Calculated properties

Within HSE06//r²SCAN+rVV10, the removal of one surface atom as H2O(g) on rearranged configuration of a-SiO2 with free surface OH after HCl adsorption at 2.8 molecules/nm² (1.45 nm² surface cell) (remark: not checked against measurements; a rebuilt layer, which a real surface needn't reach; an upper bound; one patch of a glass that a learned potential made) is found to have a removal energy at the easiest site found, with any ligands taken from the surface of 0.61 eV.
Within DFT-r2SCAN, an O atom (bonded to 1 In and 2 Ga; 2.53 Å from the defect) at an O vacancy holding one H (charge +1; as H on metal; the missing O was bonded to 3 Ga; nearest metals Ga at 1.7 Å, Ga at 1.9 Å, Ga at 2.4 Å, Ga at 3.6 Å and Ga at 3.8 Å) in non-crystalline In–Ga–Zn oxide with [In]:[Ga]:[Zn] = 1:4:1 (remark: such values missed their lab check; a learned potential made the glass) is found to have a ¹⁷O quadrupolar coupling constant C_Q of 5.44 MHz and an EFG asymmetry parameter η of 0.49.
An O atom (bonded to 1 In and 3 Zn; 2.78 Å from the defect) at an O vacancy (charge +2; the missing O was bonded to 1 In and 3 Zn; nearest metals Zn at 1.8 Å, Zn at 2.0 Å, Zn at 2.2 Å, In at 2.4 Å and Ga at 3.5 Å) in amorphous In-Ga-Zn oxide (In:Ga:Zn = 1:1:4) was studied in HSE06 on r²SCAN geometries (remark: such values missed their lab check; a learned potential made the glass), where its ¹⁷O quadrupolar coupling constant C_Q equals 3.82 MHz.
Tin at the lanthanum position (Sn_La) in hexagonal La2O3 (space group P-3m1, trigonal) (total magnetic moment 0 μB for q = -1 and 1 μB for q = -2, metastable configuration at q = -1) was studied in DFT-r2SCAN (remark: one charge is never the lowest (negative U); one charge would lose its carrier to a band; the host also self-traps holes; such energies were too low in their lab check), where its photon energy of vertical emission on hole capture at charge -2, if radiative equals 2.49 eV.
H2O on ethylbenzene-modified Mo(110) (1.7 ethylbenzene molecules nm⁻²) (1.75 nm² cell, PhEt: ethylbenzene) was studied in rev-vdW-DF2 (remark: the search may have missed a lower arrangement of the layer), where its closest O(ads)–Mo(surf) contact equals 2.37 angstrom and its r(O–H) within the adsorbate equals 0.99 angstrom.
Within DFT-HSE06, niobium at the silicon position (Nb_Si) in β-N4Si3 (space group P63/m, hexagonal) (charge 0, spin 1/2, about Cs symmetry, nucleus: Si with 4 N at 1.69 to 1.77 Å, 2.97 Å from the atom with the most spin) (remark: the isotropic part lacks core polarization) is found to have an isotropic hyperfine interaction with the ²⁹Si nucleus of -42.7 MHz and an anisotropic part b of the silicon-29 hyperfine interaction (where A∥ = a + 2b) of -1.50 MHz.
An H atom (neighbours Zn at 1.63 Å (which has 3 O), In at 2.09 Å (4 O); nearest O at 2.82 and 2.85 Å) at an O vacancy holding two H (charge 0; as two H on metals; the missing O was bonded to 2 In and 2 Zn; nearest metals Zn at 2.1 Å, Zn at 2.1 Å, In at 2.2 Å, In at 2.8 Å and Zn at 3.2 Å) in a-In-Zn-O (cation ratio In:Zn = 1:5) was studied in HSE06 on r²SCAN geometries (remark: such values missed their lab check, which had only other elements; a learned potential made the glass), where its ²H quadrupolar coupling constant (C_Q) equals 0.060 MHz and its EFG asymmetry parameter η equals 0.26.
Within ωB97M-V//ωB97X-D3(BJ), gaseous Nb(iPr)Cl4 (name: tetrachloro(isopropyl)niobium) is found to have a C 2p contribution to the orbital from which the electron is removed in vertical ionisation of 46 %, a Nb 4d contribution to the orbital from which the electron is removed in vertical ionisation of 21 %, a Cl 3p contribution to the orbital from which the electron is removed in vertical ionisation of 15 %, a H 1s contribution to the orbital from which the electron is removed in vertical ionisation of 13 % and a r.m.s. radius of the orbital that loses an electron on vertical ionisation of 2.0 angstrom.
An O atom (bonded to 2 Ga and 2 Zn; 2.26 Å from the defect) at an O vacancy holding two H (charge 0; as two H on metals; the missing O was bonded to 2 Ga and 2 Zn; nearest metals Zn at 1.9 Å, Ga at 2.0 Å, Ga at 2.1 Å, Zn at 2.4 Å and Zn at 3.4 Å) in non-crystalline In–Ga–Zn oxide with [In]:[Ga]:[Zn] = 1:3:2 was studied in DFT-r2SCAN (remark: not checked against measurements; a learned potential made the glass; with the core hole its sign may differ), where its initial-state O 1s core-level binding energy shift relative to the O average in the defect-free film equals 0.43 eV and its initial-state O 1s core-level binding energy shift relative to the same atom in the defect-free structure equals 0.20 eV.
Within DFT-HSE06, interstitial vanadium (V, which isn't a vacancy) in zinc-blende SiGe (space group F-43m) (an ordered alloy, charge 0, spin 1/2, about C3v symmetry, nucleus: Si with 4 Ge at 2.39 to 2.40 Å, 4.6 Å from the atom with the most spin, mean of 6 alike) (remark: the ground state is unsure; the isotropic part lacks core polarization) is found to have an isotropic hyperfine interaction with the ²⁹Si nucleus of 14.6 MHz and an anisotropic part b of the silicon-29 hyperfine interaction (where A∥ = a + 2b) of 0.35 MHz.
the reaction Si2Cl6* → 2 SiCl3* on Si-terminated CoSi2(111) precovered with 3.4 (Cp) per nm² (surface cell area 1.49 nm²) was studied in harmonic transition-state theory on r²SCAN+rVV10//rev-vdW-DF2 (remark: the same calculation in rev-vdW-DF2 missed its lab check on clean surfaces' barriers; the layer rearranges into a higher form than its reference, and a lower one may exist; the search may have missed a lower arrangement of the layer; the barrier may be too low, as DFT didn't follow the whole path; DFT didn't follow the whole path; may be too fast, as any rise to the separated fragments isn't counted), where its log10 of the rate constant of the forward reaction in s⁻¹ at 200 °C equals -23.4, its log10 of the rate constant of the forward reaction in s⁻¹ at 300 °C equals -17.2, its log10 of the rate constant of the forward reaction in s⁻¹ at 400 °C equals -12.8 and its log10 of the reactive sticking probability at 300 °C, assuming no blocking by the layer equals -29.2.
An ordered monolayer of the thiol C6H5F9S (R-SH → RS* + H*, R = 1H,1H,2H,2H-perfluorohexyl, H* on a surface anion) on pristine (110) surface of rutile SnO2 (2.33 molecules per square nanometre, with 1 in the computational cell) was studied in optB88-vdW on rev-vdW-DF2 geometries (remark: this kind of calculation missed its lab check; sensitive to the slab's thickness; such changes were mostly too negative), where its work function shift ΔΦ on coating (vacuum-level step, excluding band bending) equals -0.16 eV.
Within DFT-r2SCAN, Al_Si at the C core of the 30° Shockley partial dislocation in CSi (space group F-43m, cubic) (Burgers vector 1/6⟨112⟩, line along ⟨110⟩, glide plane (111), core structure: glide set, with its core atoms paired along the line, one defect per 12.3 Å of line) (remark: this method missed its lab check in Si) is found to have a defect–dislocation interaction energy, attraction counted as positive, Fermi energy 0.49 eV above the valence band edge of 0.41 eV and a defect–dislocation interaction energy, attraction counted as positive, Fermi energy 1.72 eV above the valence band edge of 0.41 eV.
Within one-shot HSE06 on r²SCAN+rVV10 orbitals and geometries, an M-phase (P21/c) ZrO2 (001) film with 6 layers of metal ions and vacuum on both sides (2x1 cell, bare film, Ce-doped at 1 Zr sites, cell area 54 Å², dopants at the surface cation sites) (remark: the same calculation in r2SCAN+rVV10 missed its lab check) is found to have a Ce segregation energy relative to the film centre, negative when favourable of -0.888 eV per Ce.
Within DD-RSH-CAM, C on Se's site in orthorhombic Sb2Se3 (space group Pnma) (on the 4c site with 3 Sb neighbours at a mean 2.87 Å) (remark: a further charge may be stable) is found to have a maximum stable charge state of 4 e and a lowest stable charge state of -2 e.
the P21/c monoclinic phase of ZrO2 with Ce dopants occupying 12.5% of cation sites (film constrained in plane to the (111) net of the polar phase, biaxially strained by +2%, own lowest-energy orientation, alloy modeled by one Zr28Ce4O64 SQS) was studied in DFT-r2SCAN (remark: not checked against measurements), where its energy difference from the polar Pca2_1 film, E − E_film(Pca2_1) equals 3.6 meV per formula unit.
NiSi2 (space group Fm-3m, cubic) (C1 fluorite lattice, fully relaxed shear along [11-2] on the (111) plane) was studied in DFT-PBEsol (remark: the same calculation in r2SCAN missed its lab check), where its theoretical shear strength at the first true-stress peak equals 14.1 GPa.
Within HSE06 on r²SCAN geometries, a Ga atom (bonded to 5 O; 3.90 Å from the defect) at an O vacancy holding two H (charge +2; as one H on metal and a hydroxyl; the missing O was bonded to 2 In and 1 Zn; nearest metals In at 1.8 Å, Zn at 2.5 Å, Zn at 2.7 Å, In at 2.8 Å and Zn at 3.2 Å) in non-crystalline In–Ga–Zn oxide with [In]:[Ga]:[Zn] = 2:1:2 (remark: such values missed their lab check; a learned potential made the glass; the structure isn't a minimum in HSE06; includes a lasting rearrangement of the glass) is found to have a gallium-71 quadrupolar coupling C_Q of -18.0 MHz.
A surface Si atom (bonded to H and 2 Si, and to C of the adsorbate; 1.4 Å below the adsorbate-free surface's top heavy atom) beside reacted C2H2 (inserted into a surface Si-Si bond) on dimerized Si(100) (2×1) fully covered by OH/H pairs, one per dimer, with the OH groups in line along one side of the row (adsorbed at an areal density of 0.85/nm²) was studied in HSE06 ΔSCF on r²SCAN+rVV10 geometries (remark: the surface is metastable, as it has a lower form; other products may be lower), where its Si 2p3/2 binding energy (referenced to the vacuum level of the adsorbate-free surface, calibrated to one measured line) equals 104.10 eV and its Si 2p3/2 binding energy shift relative to the substrate peak equals 0.42 eV.
In on Hf's site near the interface of amorphous HfO2 on amorphous In3GaZn2O8 (2.1 Å into the amorphous HfO2 from interface 2, at a site bonded to 7 O) was studied in DFT-r2SCAN (remark: one site in one model; a metastable level in HSE06; the glass itself may hold the carrier; involves a charge at which the stack's own anions bond to each other; the same calculation in HSE06 missed its lab check), where its defect level (+1/0) above EV of a-In3GaZn2O8 equals 0.51 eV.
the gas-phase ligand exchange Pt(acac)2 + SiH(CH3)3 → PtH(acac) + Si(CH3)3(OC(CH3)(CHC(CH3)(O))) (acac: acetylacetonate) was studied in r²SCAN-D4//ωB97X-D3(BJ) (remark: not checked against measurements), where its H(TS) − ΣH(isolated starting reactants) at 298 K for step 1 of 2 on the singlet path equals 99.2 kJ/mol.
Within HSE06 on r²SCAN geometries, a Zn atom (bonded to 4 O; 3.61 Å from the defect) at an O vacancy (charge 0; the missing O was bonded to 4 Zn; nearest metals Zn at 1.5 Å, Zn at 1.8 Å, Zn at 1.9 Å, Zn at 2.5 Å and Zn at 3.3 Å) in a-Ga-Zn-O (cation ratio Ga:Zn = 1:5) (remark: such values missed their lab check; a learned potential made the glass) is found to have an electric quadrupole interaction constant C_Q(⁶⁷Zn) of -11.0 MHz.
Within PBEsol on HSE06 geometries, the nitrogen–aluminum complex (N_O–Al_Si) in N2OSi2 (space group Cmc21, orthorhombic) (net charge 0, spin quantum number 1, approx. C1 local symmetry) is found to have a sum of Al atomic spin populations of 0.00 electrons, a sum of N atomic spin populations of 1.93 electrons, a sum of O atomic spin populations of 0.04 electrons and a sum of Si atomic spin populations of 0.03 electrons.
Within optB88-vdW//rev-vdW-DF2, the surface reaction COOH_ads → COH_ads + O_ads on single-crystal Rh(100) (remark: not checked against measurements) is found to have a reaction energy with each species adsorbed separately of 0.11 eV.
Within r²SCAN+rVV10, diamond(111), with one H on each top C atom, after replacing 9.1 H per nm² by F (0.88 nm² surface cell) (remark: from a provisional projection) is found to have an average back-bond ICOHP to C before surface modification (bonds that stay intact, surface C that receives 1 added F) of -10.78 eV and a mean ICOHP of the intact C–C back bonds after modification, for surface C bonded to 1 added F of -10.91 eV.
Within transition-state theory with Eckart tunneling on r²SCAN-D4//ωB97X-D3(BJ), the reaction of IrF6 with CH3CH2OH to form Ir(CH3CH2O)F5 and HF in the gas phase (remark: the same calculation in ωB97M-V missed its lab check on rates; strong spin-orbit coupling is left out) is found to have a log₁₀[k∞(100 °C)/(cm³ molec⁻¹ s⁻¹)] of -29.9, a log₁₀[k∞(200 °C)/(cm³ molec⁻¹ s⁻¹)] of -26.2, a log₁₀[k∞(300 °C)/(cm³ molec⁻¹ s⁻¹)] of -23.8 and a log₁₀[k∞(400 °C)/(cm³ molec⁻¹ s⁻¹)] of -22.1.
Within DD-PBE0 on r²SCAN+rVV10 geometries, perovskite-type CaTiO3 in which strontium replaces 2 of the calcium atoms and zirconium replaces 2 of the titanium atoms in 8 formula units (one SQS realization, σ = 0, space group Cc) (remark: not checked against measurements) is found to have a calculated energy gap of 4.37 eV.
The tungsten–tin complex (W_Hf–Sn_Hf) in monoclinic HfO2 (charge 0, spin 1, about C1 symmetry, nucleus: O with 1 W at 2.13 Å and 3 Hf at 2.14 to 2.26 Å, 2.13 Å from the atom with the most spin) was studied in DD-PBE0 on HSE06 geometries, where its isotropic hyperfine parameter a for ¹⁷O equals -0.26 MHz, its A_dip(¹⁷O) (A∥ = A_iso + 2A_dip) equals -2.64 MHz, its ¹⁷O quadrupole coupling constant equals -1.96 MHz and its spin-up minus spin-down electron count in the atom's Voronoi cell equals 0.060 electrons.
Within r²SCAN+rVV10, an M-phase (P21/c) Hf0.5Zr0.5O2 (110) film with 8 layers of metal ions and vacuum on both sides (Hf/Zr in alternate layers, double-sided adsorption, 3 HCl per side, cell area 38 Å²) (remark: not checked against measurements; sensitive to the arrangement of H; the k-mesh can miss a band edge) is found to have an electron affinity from the bulk band edge for the surface with the higher vacuum level of 4.57 eV and an electron affinity measured from the bulk EC to the lower of the two surface vacuum levels of 4.43 eV.
the polar Pca2₁ phase of ZrO2 with 6.25 cat.% Ba and 12.5 cat.% Ta (σ = 0, single SQS configuration, Zr26Ta4Ba2O64) was studied in DFT-PBEsol (remark: not checked against measurements), where its one third of the trace of the optical dielectric tensor equals 5.60.
Zn_1 on monolayer MoTe2 was studied in transition-state theory on rev-vdW-DF2 with r²SCAN+rVV10's prefactor (remark: the same calculation in r2SCAN+rVV10 missed its lab check on barriers; only a scale, as the barrier is under 3 kT), where its adatom hop rate per path along the easy diffusion direction at 25 °C equals 4.5e+11 s⁻¹, its adatom hop rate per path along the easy diffusion direction at 100 °C equals 5.3e+11 s⁻¹, its adatom hop rate per path along the easy diffusion direction at 250 °C equals 6.2e+11 s⁻¹ and its adatom hop rate per path along the easy diffusion direction at 400 °C equals 6.9e+11 s⁻¹.
a cluster of 5 Fe atoms on the clean W termination of WC(0001) (energetically best arrangement flat on the substrate) was studied in r²SCAN+rVV10, where its shortest Fe-Fe distance in the cluster equals 2.62 angstrom, its shortest adsorbate–W(surface) distance equals 2.46 angstrom, its Bader charge transfer from the cluster to the support (positive when the cluster loses electrons) equals -0.42 e, its μ_spin(cluster), Hirshfeld equals 14.6 Bohr magnetons and its cluster adhesion energy referenced to the unrelaxed gas-phase cluster in its supported shape (positive means bound) equals 15.25 eV.